Relaxed structures from a DFT study of these cases:
- N on C's site with added H near the interface of SiO2 on the polar faces of 4H-SiC
- N on C's site near the interface of SiO2 on the polar faces of 4H-SiC

They can include metastable forms and reference structures, such as a clean host or a free molecule. Learned potentials proposed many of the starting structures, and made any amorphous part.

A periodic cell (C90H9NO63Si120, charge +2), relaxed in r2SCAN:
283
Lattice="11.0972 0 0 -0.4268 11.089 0 -0.8096 0.6209 25.9901" pbc="T T T"
C 4.071 4.631 0.499
C 4.94 1.629 0.641
C 3.184 7.615 0.619
C 7.965 1.034 0.726
C 0.981 5.298 0.718
C 6.168 6.856 0.696
C 8.282 9.017 0.695
C 10.86 0.105 0.764
C 1.894 2.374 0.763
C 10.019 3.045 0.78
C 7.041 3.883 0.778
C 9.192 6.059 0.815
C 0.192 8.28 0.795
C 5.314 9.805 0.773
C 2.326 10.553 0.757
Si 3.639 2.899 1.21
Si 2.764 5.847 1.155
Si 6.602 2.169 1.337
Si 5.747 5.125 1.285
Si 7.861 7.313 1.344
Si 4.888 8.075 1.32
Si 1.909 8.803 1.318
Si 7.042 10.313 1.253
Si 4.049 11.033 1.337
Si 1.467 0.651 1.365
Si 0.611 3.58 1.36
Si 8.745 4.311 1.384
Si -0.217 6.578 1.427
Si 9.985 9.487 1.353
Si 9.635 1.358 1.474
C 3.635 2.904 3.149
C 2.761 5.835 3.126
C 6.601 2.146 3.237
C 0.628 3.617 3.249
C 5.738 5.107 3.198
C 7.882 7.311 3.236
C 4.887 8.065 3.215
C 1.922 8.786 3.216
C 9.997 9.507 3.243
C 7.043 10.304 3.188
C 4.056 11.023 3.225
C 1.479 0.66 3.292
C 9.597 1.381 3.317
C 8.743 4.35 3.267
C -0.213 6.566 3.291
Si 3.242 1.188 3.794
Si 5.323 3.387 3.838
Si 2.352 4.123 3.812
Si 4.458 6.335 3.82
Si 1.507 7.057 3.846
Si 6.6 8.563 3.832
Si 0.615 9.967 3.819
Si 6.188 0.422 3.852
Si 0.184 1.923 3.862
Si 8.3 2.63 3.888
Si 10.45 4.843 3.89
Si 7.446 5.589 3.854
Si 9.585 7.792 3.885
Si 3.62 9.297 3.852
Si 8.731 10.742 3.886
C 3.231 1.177 5.721
C 2.353 4.119 5.741
C 4.462 6.339 5.735
C 6.598 8.561 5.741
C 0.622 9.982 5.735
C 6.179 0.412 5.759
C 0.194 1.905 5.759
C 8.305 2.623 5.783
C 5.318 3.376 5.755
C 10.454 4.841 5.78
C 7.452 5.589 5.754
C 1.503 7.067 5.753
C 9.594 7.804 5.778
C 3.616 9.301 5.762
C 8.732 10.749 5.779
Si 1.506 0.639 5.872
Si 9.576 1.38 6.394
Si 6.59 2.133 6.383
Si 3.619 2.9 6.394
Si 0.657 3.633 6.391
Si 8.736 4.357 6.383
Si 5.739 5.112 6.367
Si 2.774 5.843 6.39
Si -0.209 6.575 6.381
Si 7.871 7.322 6.37
Si 4.896 8.061 6.375
Si 1.927 8.783 6.392
Si 10.004 9.528 6.408
Si 7.022 10.269 6.399
Si 4.056 11.013 6.388
H 1.189 1.003 7.507
C 9.585 1.391 8.276
C 6.579 2.128 8.289
C 3.615 2.881 8.322
C 0.653 3.622 8.279
C 8.737 4.356 8.267
C 5.733 5.115 8.258
C 2.764 5.842 8.295
C -0.208 6.585 8.262
C 7.867 7.333 8.251
C 4.89 8.069 8.277
C 1.907 8.805 8.286
C 10.018 9.543 8.3
C 7.019 10.282 8.298
C 4.035 11.033 8.308
C 1.457 0.696 8.523
Si 9.166 6.117 8.847
Si 7.876 0.916 8.932
Si 4.887 1.657 8.928
Si 10.043 3.108 8.879
Si 6.999 3.868 8.855
Si 4.045 4.621 8.935
Si 1.054 5.354 8.932
Si 6.17 6.838 8.906
Si 3.194 7.568 8.932
Si 0.198 8.303 8.924
Si 8.298 9.043 8.923
Si 5.319 9.783 8.934
Si 2.344 10.511 8.939
Si 1.919 2.451 9.023
Si 10.384 11.254 9.001
C 10.059 3.093 10.743
C 6.972 3.846 10.709
C 9.16 6.122 10.697
C 7.857 0.931 10.847
C 4.05 4.599 10.846
C 1.053 5.348 10.845
C 6.165 6.842 10.804
C 3.195 7.572 10.84
C 0.195 8.307 10.816
C 8.294 9.05 10.82
C 5.306 9.812 10.84
C 2.333 10.548 10.825
N 4.88 1.659 10.886
C 1.93 2.424 10.9
C -0.693 11.276 10.869
Si 8.737 4.358 11.136
Si 5.776 5.109 11.425
Si -0.259 6.567 11.433
Si 7.882 7.304 11.423
Si 1.459 0.681 11.463
Si 9.575 1.438 11.513
Si 6.626 2.181 11.487
Si 0.601 3.64 11.514
Si 2.763 5.849 11.489
Si 4.899 8.069 11.495
Si 1.897 8.801 11.455
Si 10.006 9.538 11.452
Si 7.024 10.281 11.477
Si 4.016 10.986 11.514
Si 3.595 2.931 11.559
C 8.736 4.343 12.858
C 1.473 0.682 13.306
C 5.815 5.089 13.296
C -0.288 6.539 13.332
C 7.899 7.276 13.315
C 1.877 8.805 13.322
C 10.014 9.558 13.312
C 6.602 2.18 13.391
C 2.784 5.865 13.388
C 4.919 8.064 13.43
C 7.02 10.285 13.358
C 4.021 11.002 13.407
C 9.576 1.46 13.477
C 3.596 2.919 13.483
C 0.561 3.634 13.452
Si 7.633 5.447 13.835
Si 8.352 2.889 13.924
Si 10.189 4.801 13.896
Si 1.418 7.079 13.935
Si 9.592 7.817 13.898
Si 0.614 10.048 13.935
Si 6.171 0.431 13.999
Si 3.158 1.151 14.002
Si 0.223 1.881 14.045
Si 5.351 3.427 14.004
Si 4.556 6.308 13.962
Si 6.663 8.531 14.004
Si 8.727 10.779 13.98
Si 2.243 4.208 14.084
Si 3.554 9.217 14.066
C 8.703 4.416 15.186
H 1.259 7.157 15.38
O 9.529 7.946 15.524
O 6.044 0.451 15.603
O 2.965 1.029 15.625
O 5.517 3.634 15.625
O 4.805 6.17 15.582
O 6.985 8.57 15.63
O 0.674 10.221 15.574
O 8.729 10.522 15.604
O 0.443 1.671 15.693
O 2.002 4.482 15.691
O 3.33 8.955 15.675
Si 8.482 9.012 16.185
Si 1.539 0.552 16.273
H 8.677 4.453 16.272
Si 5.194 4.924 16.565
Si 2.401 5.14 17.138
O 2.445 6.756 17.106
Si 3.085 8.252 17.146
Si 6.228 0.748 17.177
H 10.426 1.793 17.16
O 7.458 1.783 17.318
O 3.882 4.575 17.435
O 6.285 5.29 17.685
O 8.756 8.968 17.745
O 4.892 1.449 17.777
O 4.553 8.175 17.796
O 1.662 0.426 17.865
O 6.094 10.396 17.869
O 10.015 1.522 17.991
O 2.098 9.117 18.087
Si 8.603 2.157 18.405
O 1.497 4.582 18.352
O 8.726 3.78 18.52
O 8.956 6.485 18.712
Si 5.586 9.064 18.656
Si 8.393 7.984 18.977
Si 1.48 10.326 18.976
O 6.78 8.061 19.072
Si 4.563 2.216 19.176
O 3 2.605 19.291
Si 5.897 5.04 19.289
O 5.502 3.482 19.428
Si 8.715 5.078 19.497
Si 1.887 3.698 19.677
O 0.057 10.012 19.657
O 8.139 1.459 19.79
H 4.843 5.933 19.758
O 4.847 9.561 19.986
O 0.537 2.986 20.218
O 7.245 5.229 20.162
O 2.499 10.666 20.206
O 4.965 1.165 20.328
O 9.048 8.582 20.313
O 9.821 4.87 20.648
Si 4.056 10.763 20.695
Si 10.09 9.699 20.834
O 2.44 4.654 20.893
Si 8.666 1.173 21.286
Si -0.51 3.601 21.308
O 9.254 10.996 21.319
O 9.518 2.483 21.74
O 1.057 6.709 21.757
O -0.22 9.046 22.093
O 7.356 0.93 22.228
Si 1.651 5.257 22.181
O 4.526 10.65 22.243
O 0.412 4.227 22.512
Si 0.199 7.649 22.756
Si 5.629 11.514 23.072
O 9.969 6.809 23.205
O 2.535 5.525 23.516
O 5.228 1.561 23.841
O 8.834 4.465 24.1
O 1.145 7.92 24.055
O 4.113 3.699 24.221
O 9.777 2.033 24.323
O 5.098 5.98 24.314
O 3.95 8.175 24.265
O 6.694 8.236 24.275
O 2.408 10.116 24.342
O 8.72 10.37 24.337
O 6.168 10.649 24.32
O 0.009 11.229 24.333
O 2.622 1.587 24.371
Si 9.598 5.881 24.462
Si 3.689 5.178 24.593
Si 4.081 2.203 24.739
Si 5.336 7.506 24.809
Si 2.454 8.554 24.752
Si 7.325 9.662 24.825
Si 1.509 11.316 24.893
Si 9.642 11.623 24.876
Si 8.801 3.124 25.033
O 7.45 2.14 25.322
O -0.086 5.656 25.282
O 8.563 6.765 25.361
H 0.999 2.991 25.657
H 6.263 4.495 25.673
H -0.638 8.846 25.689
H 4.477 10.431 25.67

A periodic cell (C90H9NO63Si120, charge +1, net moment 1 μB), relaxed in r2SCAN:
283
Lattice="11.0972 0 0 -0.4268 11.089 0 -0.8096 0.6209 25.9901" pbc="T T T"
C 4.07 4.638 0.49
C 4.936 1.633 0.629
C 3.182 7.619 0.609
C 10.853 0.107 0.739
C 7.96 1.039 0.716
C 1.891 2.384 0.73
C 0.977 5.304 0.709
C 6.166 6.859 0.691
C 8.278 9.02 0.685
C 2.323 10.555 0.731
C 10.015 3.049 0.769
C 7.037 3.888 0.775
C 9.188 6.062 0.812
C 0.188 8.284 0.785
C 5.312 9.806 0.761
Si 3.632 2.905 1.201
Si 2.761 5.852 1.152
Si 7.038 10.316 1.25
Si 1.463 0.659 1.335
Si 6.598 2.172 1.335
Si 5.744 5.129 1.285
Si 7.858 7.318 1.343
Si 4.884 8.08 1.318
Si 1.907 8.81 1.31
Si 9.981 9.494 1.345
Si 4.042 11.033 1.326
Si 0.611 3.583 1.351
Si 8.743 4.313 1.384
Si -0.219 6.583 1.425
Si 9.631 1.358 1.465
C 3.629 2.911 3.129
C 2.757 5.842 3.121
C 1.473 0.667 3.236
C 6.595 2.148 3.232
C 0.627 3.621 3.233
C 5.734 5.111 3.194
C 7.879 7.316 3.232
C 4.884 8.068 3.212
C 1.92 8.793 3.2
C 9.991 9.514 3.226
C 7.037 10.307 3.183
C 4.049 11.023 3.207
C 9.592 1.381 3.302
C 8.741 4.352 3.264
C -0.216 6.571 3.285
Si 6.175 0.424 3.849
Si 3.227 1.189 3.78
Si 5.314 3.387 3.833
Si 2.347 4.125 3.803
Si 4.454 6.339 3.818
Si 1.504 7.069 3.843
Si 6.596 8.568 3.83
Si 3.612 9.305 3.845
Si 0.613 9.985 3.806
Si 0.187 1.919 3.852
Si 8.299 2.628 3.885
Si 10.451 4.844 3.887
Si 7.444 5.592 3.852
Si 9.585 7.802 3.881
Si 8.729 10.746 3.879
C 3.235 1.186 5.679
C 0.178 1.92 5.73
C 2.349 4.12 5.735
C 4.458 6.343 5.733
C 6.594 8.564 5.739
C 0.614 9.979 5.695
C 6.171 0.413 5.758
C 8.3 2.624 5.781
C 5.314 3.38 5.75
C 10.453 4.846 5.778
C 7.449 5.592 5.753
C 1.501 7.074 5.752
C 9.589 7.808 5.774
C 3.61 9.307 5.758
C 8.73 10.753 5.773
Si 1.493 0.655 5.928
Si 9.586 1.387 6.388
Si 6.584 2.135 6.379
Si 3.614 2.889 6.381
Si 0.65 3.622 6.385
Si 8.736 4.357 6.38
Si 5.735 5.113 6.364
Si 2.768 5.844 6.385
Si -0.21 6.581 6.378
Si 7.87 7.326 6.367
Si 4.888 8.068 6.372
Si 1.912 8.802 6.389
Si 10.015 9.534 6.398
Si 7.021 10.275 6.394
Si 4.036 11.027 6.384
H 1.512 0.678 7.556
C 9.588 1.39 8.277
C 6.577 2.128 8.29
C 3.607 2.876 8.32
C 0.653 3.618 8.28
C 8.736 4.356 8.268
C 5.729 5.115 8.257
C 2.761 5.843 8.295
C -0.208 6.586 8.264
C 7.866 7.335 8.251
C 4.887 8.071 8.279
C 1.906 8.816 8.297
C 10.022 9.549 8.299
C 7.017 10.283 8.298
C 4.021 11.032 8.319
C 1.472 0.679 8.694
Si 9.166 6.117 8.845
Si 7.879 0.917 8.929
Si 4.881 1.655 8.924
Si 10.045 3.105 8.877
Si 6.997 3.867 8.852
Si 4.039 4.616 8.931
Si 1.053 5.349 8.929
Si 6.168 6.839 8.902
Si 3.188 7.571 8.932
Si 0.199 8.308 8.925
Si 8.302 9.047 8.919
Si 5.315 9.787 8.933
Si 1.913 2.439 9.034
Si 2.349 10.503 9.02
Si -0.703 11.259 9.015
C 10.06 3.091 10.747
C 6.972 3.844 10.71
C 9.161 6.12 10.699
C 7.855 0.93 10.849
C 4.052 4.596 10.847
C 1.052 5.347 10.847
C 6.166 6.84 10.806
C 3.196 7.566 10.846
C 0.198 8.308 10.825
C 8.297 9.048 10.822
C 5.312 9.809 10.846
N 4.879 1.656 10.899
C 1.931 2.431 10.923
C 2.355 10.524 10.893
C -0.704 11.273 10.894
Si 8.739 4.355 11.135
Si 5.775 5.107 11.422
Si -0.258 6.568 11.432
Si 7.883 7.303 11.42
Si 1.463 0.678 11.466
Si 9.573 1.435 11.519
Si 6.622 2.178 11.485
Si 0.605 3.638 11.52
Si 2.763 5.843 11.488
Si 4.899 8.067 11.494
Si 1.903 8.79 11.48
Si 10.005 9.538 11.46
Si 7.028 10.28 11.476
Si 4.027 10.977 11.54
Si 3.593 2.931 11.567
C 8.735 4.341 12.86
C 1.473 0.679 13.32
C 5.815 5.086 13.299
C -0.289 6.535 13.337
C 7.899 7.274 13.317
C 1.875 8.792 13.348
C 10.015 9.553 13.325
C 6.603 2.178 13.396
C 2.784 5.859 13.393
C 4.919 8.061 13.435
C 7.023 10.283 13.361
C 4.03 10.999 13.431
C 9.574 1.46 13.489
C 3.599 2.916 13.495
C 0.559 3.632 13.463
Si 7.632 5.446 13.835
Si 8.352 2.888 13.926
Si 10.187 4.799 13.898
Si 1.416 7.068 13.946
Si 9.592 7.813 13.902
Si 0.615 10.044 13.946
Si 6.177 0.43 14.006
Si 3.16 1.148 14.012
Si 5.353 3.424 14.007
Si 4.556 6.304 13.962
Si 6.663 8.529 14.004
Si 8.729 10.777 13.983
Si 0.223 1.878 14.052
Si 2.245 4.202 14.085
Si 3.557 9.213 14.075
C 8.699 4.417 15.187
H 1.255 7.127 15.393
O 9.525 7.937 15.531
O 6.063 0.447 15.614
O 2.967 1.03 15.638
O 5.522 3.632 15.631
O 4.803 6.168 15.586
O 6.983 8.568 15.633
O 0.674 10.218 15.589
O 8.728 10.52 15.611
O 0.44 1.67 15.706
O 2.012 4.478 15.697
O 3.337 8.954 15.688
Si 8.48 9.009 16.184
Si 1.539 0.551 16.278
H 8.672 4.457 16.273
Si 5.197 4.923 16.566
Si 2.408 5.137 17.14
O 2.45 6.754 17.121
Si 6.235 0.75 17.183
H 10.425 1.778 17.151
Si 3.09 8.25 17.153
O 7.463 1.788 17.325
O 3.89 4.575 17.446
O 6.288 5.29 17.689
O 8.751 8.969 17.747
O 4.898 1.454 17.779
O 4.557 8.173 17.807
O 1.665 0.426 17.873
O 6.095 10.401 17.886
O 10.021 1.527 17.992
O 2.104 9.114 18.099
Si 8.61 2.16 18.407
O 1.501 4.58 18.354
O 8.732 3.782 18.527
O 8.957 6.488 18.717
Si 5.586 9.066 18.664
Si 8.393 7.987 18.98
Si 1.482 10.326 18.981
O 6.781 8.063 19.083
Si 4.566 2.217 19.178
O 3.004 2.606 19.297
Si 5.899 5.04 19.291
O 5.505 3.483 19.437
Si 8.718 5.081 19.502
Si 1.89 3.701 19.679
O 0.059 10.01 19.66
O 8.144 1.46 19.79
H 4.847 5.934 19.763
O 4.842 9.558 19.994
O 0.539 2.989 20.22
O 7.248 5.23 20.166
O 2.498 10.669 20.213
O 4.967 1.164 20.327
O 9.048 8.586 20.314
O 9.826 4.875 20.65
Si 4.056 10.764 20.701
Si 10.092 9.701 20.837
O 2.442 4.659 20.893
Si 8.668 1.175 21.287
Si -0.506 3.605 21.31
O 9.257 11 21.317
O 9.519 2.487 21.733
O 1.048 6.708 21.752
O -0.219 9.046 22.093
O 7.356 0.933 22.222
Si 1.653 5.262 22.182
O 4.528 10.654 22.246
O 0.417 4.227 22.512
Si 0.194 7.647 22.758
Si 5.63 11.524 23.075
O 9.959 6.811 23.197
O 2.538 5.537 23.51
O 5.228 1.578 23.826
O 8.833 4.466 24.086
O 1.143 7.913 24.05
O 4.099 3.704 24.208
O 2.626 1.581 24.348
O 9.762 2.033 24.305
O 5.099 5.984 24.305
O 3.947 8.175 24.256
O 6.685 8.245 24.261
O 2.395 10.11 24.314
O 8.715 10.369 24.318
O 6.167 10.659 24.317
O 0.003 11.239 24.308
Si 9.588 5.884 24.46
Si 3.689 5.184 24.594
Si 4.076 2.208 24.733
Si 2.452 8.555 24.748
Si 5.333 7.51 24.807
Si 7.323 9.665 24.822
Si 1.504 11.314 24.875
Si 9.636 11.624 24.862
Si 8.795 3.126 25.027
O 7.438 2.15 25.31
O -0.092 5.674 25.27
O 8.545 6.761 25.354
H 1.001 3.02 25.625
H 6.261 4.501 25.67
H -0.643 8.848 25.68
H 4.478 10.426 25.658

A periodic cell (C90H9NO63Si120, charge +1, net moment 1 μB), relaxed in r2SCAN:
283
Lattice="11.0972 0 0 -0.4268 11.089 0 -0.8096 0.6209 25.9901" pbc="T T T"
C 4.063 4.633 0.489
C 4.93 1.632 0.628
C 3.174 7.621 0.609
C 10.851 0.103 0.742
C 7.962 1.034 0.714
C 1.885 2.377 0.738
C 0.973 5.297 0.711
C 6.163 6.859 0.679
C 8.28 9.019 0.685
C 2.317 10.554 0.735
C 10.013 3.045 0.766
C 7.035 3.885 0.756
C 9.185 6.062 0.798
C 0.183 8.282 0.785
C 5.305 9.81 0.763
Si 2.756 5.851 1.147
Si 3.625 2.896 1.208
Si 7.037 10.313 1.243
Si 6.597 2.17 1.318
Si 5.741 5.128 1.27
Si 7.856 7.315 1.334
Si 4.881 8.078 1.308
Si 1.895 8.812 1.317
Si 4.033 11.037 1.333
Si 1.458 0.655 1.352
Si 0.603 3.573 1.359
Si 8.739 4.314 1.366
Si -0.224 6.58 1.418
Si 9.985 9.492 1.358
Si 9.636 1.356 1.469
C 3.618 2.897 3.14
C 2.752 5.843 3.106
C 1.467 0.662 3.238
C 6.6 2.147 3.21
C 0.616 3.604 3.242
C 8.738 4.356 3.242
C 5.732 5.11 3.175
C 7.878 7.314 3.223
C 4.883 8.063 3.196
C 1.902 8.799 3.211
C 10.002 9.515 3.246
C 7.039 10.304 3.17
C 4.036 11.028 3.216
C 9.607 1.38 3.308
C -0.22 6.567 3.277
Si 6.176 0.421 3.822
Si 3.183 1.173 3.819
Si 5.313 3.386 3.805
Si 2.334 4.129 3.786
Si 7.44 5.59 3.837
Si 4.451 6.335 3.803
Si 1.498 7.068 3.834
Si 6.594 8.566 3.818
Si 3.606 9.292 3.828
Si 0.213 1.89 3.899
Si 8.311 2.631 3.852
Si 10.446 4.84 3.875
Si 9.584 7.8 3.875
Si 0.621 10.021 3.861
Si 8.728 10.746 3.878
C 6.176 0.41 5.719
C 3.182 1.167 5.726
C 8.322 2.634 5.731
C 5.317 3.381 5.71
C 2.33 4.137 5.696
C 7.444 5.592 5.739
C 4.457 6.336 5.72
C 1.493 7.071 5.741
C 6.592 8.561 5.728
C 3.605 9.278 5.721
C 0.205 1.893 5.785
C 10.444 4.848 5.764
C 9.586 7.804 5.765
C 0.624 10.026 5.766
C 8.726 10.752 5.769
Si 6.616 2.143 6.296
Si 3.596 2.908 6.306
Si 5.733 5.106 6.347
Si 4.033 10.996 6.308
Si 1.485 0.665 6.388
Si 9.584 1.392 6.373
Si 0.64 3.627 6.368
Si 8.731 4.359 6.362
Si 2.764 5.842 6.369
Si -0.215 6.576 6.365
Si 7.867 7.324 6.356
Si 4.887 8.06 6.357
Si 1.908 8.793 6.376
Si 10.012 9.529 6.39
Si 7.017 10.275 6.379
C 6.632 2.14 8.174
C 3.586 2.914 8.201
C 5.729 5.105 8.25
C 7.863 7.332 8.242
C 4.026 10.975 8.201
C 1.486 0.67 8.295
C 9.578 1.391 8.26
C 0.65 3.625 8.261
C 8.731 4.354 8.255
C 2.764 5.837 8.283
C -0.211 6.581 8.251
C 4.888 8.064 8.268
C 1.912 8.798 8.282
C 10.013 9.537 8.284
C 7.012 10.284 8.288
Si 4.89 1.649 8.515
Si 6.992 3.851 8.837
Si 9.163 6.112 8.832
Si 7.871 0.921 8.908
Si 1.922 2.4 8.917
Si 10.044 3.105 8.854
Si 4.037 4.599 8.912
Si 1.055 5.346 8.912
Si 6.165 6.831 8.892
Si 3.191 7.563 8.918
Si 0.2 8.302 8.903
Si 8.297 9.047 8.906
Si 5.307 9.789 8.913
Si 2.34 10.525 8.908
Si -0.662 11.266 8.911
H 4.867 1.664 10.236
C 10.06 3.091 10.724
C 6.959 3.815 10.71
C 9.156 6.113 10.688
C 7.842 0.936 10.847
C 4.046 4.569 10.847
C 1.054 5.341 10.83
C 6.162 6.832 10.799
C 3.196 7.56 10.834
C 0.198 8.302 10.8
C 8.292 9.05 10.809
C 5.295 9.821 10.844
C 2.358 10.55 10.82
C -0.669 11.278 10.812
C 1.95 2.402 10.85
Si 8.733 4.345 11.125
Si 1.473 0.676 11.436
N 4.879 1.655 11.353
Si 5.77 5.093 11.42
Si -0.257 6.562 11.412
Si 7.881 7.3 11.407
Si 1.903 8.797 11.439
Si 10.014 9.544 11.415
Si 9.587 1.43 11.476
Si 0.613 3.624 11.476
Si 2.762 5.836 11.477
Si 4.896 8.062 11.486
Si 7.02 10.28 11.467
Si 6.659 2.183 11.596
Si 4.008 10.947 11.617
Si 3.563 2.94 11.65
C 8.733 4.329 12.853
C 1.483 0.678 13.294
C 5.816 5.077 13.305
C -0.285 6.537 13.314
C 7.901 7.271 13.304
C 1.88 8.798 13.316
C 10.017 9.559 13.285
C 0.567 3.627 13.431
C 2.781 5.856 13.386
C 4.916 8.053 13.431
C 7.02 10.279 13.356
C 9.587 1.451 13.457
C 6.641 2.18 13.488
C 4.015 10.959 13.492
C 3.572 2.935 13.563
Si 7.642 5.441 13.829
Si 10.199 4.8 13.871
Si 1.417 7.075 13.921
Si 9.595 7.817 13.875
Si 0.616 10.044 13.917
Si 6.18 0.41 14.041
Si 3.153 1.141 14.037
Si 0.228 1.874 14.023
Si 8.38 2.887 13.953
Si 5.357 3.427 14.047
Si 4.551 6.299 13.959
Si 6.662 8.521 13.993
Si 8.733 10.774 13.963
Si 2.226 4.212 14.107
Si 3.549 9.194 14.094
C 8.743 4.427 15.183
H 1.261 7.148 15.368
O 9.535 7.948 15.505
O 6.054 0.395 15.645
O 4.777 6.171 15.588
O 6.985 8.56 15.623
O 0.66 10.214 15.562
O 8.732 10.515 15.592
O 2.945 1.019 15.657
O 0.426 1.664 15.68
O 5.528 3.65 15.665
O 1.944 4.506 15.707
O 3.307 8.917 15.696
Si 8.481 9.004 16.169
Si 1.51 0.542 16.273
H 8.735 4.48 16.269
Si 5.169 4.94 16.585
H 10.405 1.802 17.133
O 2.409 6.753 17.149
Si 6.222 0.736 17.206
Si 2.365 5.138 17.154
Si 3.066 8.239 17.17
O 7.45 1.775 17.33
O 3.85 4.575 17.441
O 6.247 5.318 17.716
O 8.736 8.955 17.734
O 4.883 1.454 17.78
O 4.538 8.165 17.817
O 6.077 10.397 17.927
O 1.197 11.508 17.868
O 10.013 1.546 17.979
O 2.09 9.122 18.107
Si 8.597 2.161 18.407
O 1.47 4.566 18.368
O 8.7 3.784 18.525
O 8.935 6.484 18.721
Si 5.562 9.054 18.686
Si 8.375 7.986 18.977
Si 1.46 10.332 18.985
O 6.764 8.058 19.094
Si 4.55 2.212 19.181
O 2.986 2.594 19.3
Si 5.875 5.044 19.316
O 5.481 3.485 19.439
Si 8.697 5.078 19.507
Si 1.871 3.686 19.688
O 0.039 10.011 19.663
O 8.144 1.455 19.79
H 4.822 5.928 19.806
O 4.804 9.536 20.012
O 0.524 2.971 20.234
O 7.231 5.225 20.18
O 2.477 10.683 20.215
O 4.961 1.154 20.322
O 9.031 8.59 20.309
O 9.813 4.867 20.646
Si 4.035 10.761 20.708
Si 10.075 9.698 20.841
O 2.429 4.644 20.898
Si 8.655 1.173 21.292
Si -0.523 3.6 21.317
O 9.245 10.998 21.326
O 9.498 2.488 21.742
O 1.046 6.706 21.748
O -0.233 9.04 22.091
O 7.339 0.928 22.219
Si 1.642 5.257 22.184
O 4.508 10.659 22.253
O 0.401 4.229 22.515
Si 0.19 7.642 22.755
Si 5.618 11.52 23.079
O 9.96 6.799 23.191
O 2.525 5.533 23.512
O 5.224 1.577 23.835
O 1.137 7.913 24.048
O 8.829 4.461 24.086
O 4.09 3.701 24.202
O 2.617 1.579 24.347
O 9.775 2.031 24.306
O 5.087 5.983 24.298
O 3.938 8.175 24.253
O 6.681 8.243 24.256
O 2.392 10.111 24.316
O 8.709 10.371 24.314
O 6.16 10.652 24.318
O -0.001 11.228 24.313
Si 9.588 5.877 24.457
Si 3.679 5.18 24.593
Si 4.065 2.207 24.734
Si 2.444 8.556 24.748
Si 5.327 7.509 24.798
Si 7.32 9.663 24.821
Si 1.499 11.312 24.88
Si 9.634 11.62 24.866
Si 8.8 3.119 25.026
O 7.451 2.134 25.307
O -0.096 5.66 25.272
O 8.55 6.768 25.341
H 0.992 3.01 25.632
H 6.258 4.498 25.651
H -0.651 8.854 25.68
H 4.463 10.438 25.661
